Computed values

[DFT (r2SCAN)] Mg2In3CrS8 (space group R-3m): computed VBM–CBM gap = 1.89 eV
[hybrid DFT (HSE06)] Mg3La2SiP6 (space group Pnma, #62): computed VBM–CBM gap = 0.63 eV
[hybrid DFT (HSE06)] Co2IO6 (space group P2/m, #10): computed VBM–CBM gap = 1.79 eV
[hybrid DFT (HSE06)] TaFeTe3 (space group P2_1/m, #11): computed VBM–CBM gap = 0.28 eV
[DFT (r2SCAN)] Al20Cr2Yb (space group Fd-3m, #227): computed VBM–CBM gap = 0.00 eV
[hybrid DFT (HSE06)] Y2BrCl2 (space group C2/m, #12): computed VBM–CBM gap = 1.20 eV
[hybrid DFT (HSE06)] BaLiH3 (space group Pm-3m, #221): computed VBM–CBM gap = 3.26 eV
[hybrid DFT (HSE06)] Sn4As6P (space group Cc, #9): computed VBM–CBM gap = 0.00 eV
[GW (G₀W₀@r²SCAN)] rutile-type VF2: computed VBM–CBM gap = 4.57 eV
[hybrid DFT (HSE06)] Li2Sr2UTe5 (space group C2/m): computed VBM–CBM gap = 1.53 eV
[hybrid DFT (HSE06)] InNaSiS4 (space group Cmcm, #63): computed VBM–CBM gap = 2.59 eV
[r²SCAN+U] Rb2V3MoF12 (space group R-3m): computed VBM–CBM gap = 0.00 eV